Calculated properties

1. LaAgZnAs2 [P3m1]: SOGGA enthalpy of formation -0.66 eV atom⁻¹
2. ordered ZnSn0.5Si0.5N2 [I-4, no. 82]: RPA@r2SCAN (remark: doubtful: it includes the strain energy of another functional's geometry) enthalpy of formation -0.48 eV atom⁻¹
3. ordered SrNiSi2.5Ge0.5 [Amm2, no. 38]: PBEsol enthalpy of formation -0.54 eV atom⁻¹
4. ordered Cs0.5K0.5TaO3 [Fm-3m, no. 225]: rMS-RPBEl enthalpy of formation -2.28 eV atom⁻¹
5. ordered Cs0.5Rb0.5LiSnS2 [Cm, no. 8]: LDA (remark: doubtful: it includes the strain energy of another functional's geometry) enthalpy of formation -1.05 eV atom⁻¹
6. TlHIBr [Ima2, no. 46]: r2SCAN enthalpy of formation -0.61 eV atom⁻¹
7. AuIn [Pnma, no. 62]: HSE06 enthalpy of formation -0.23 eV atom⁻¹ [experiment: AuIn (phase not stated): formation enthalpy -10.8 kcal/mol (298.15 K)]
8. MgRuTe [F-43m, no. 216]: HSE06 (remark: doubtful: it includes the strain energy of another functional's geometry) enthalpy of formation -0.17 eV atom⁻¹
9. ordered Hf0.5Zr0.5SnTe4 [I-4m2, no. 119]: PBEsol enthalpy of formation -0.28 eV atom⁻¹
10. SrNiCu2 [R3m, no. 160]: vdW-DF-cx enthalpy of formation -0.01 eV atom⁻¹
11. HfW2NbSi4 [Pmm2, no. 25]: PET-OMat-S (machine-learned potential) enthalpy of formation -0.20 eV atom⁻¹
12. ScIrPdIn [I-4m2, no. 119]: PBEsol enthalpy of formation -0.73 eV atom⁻¹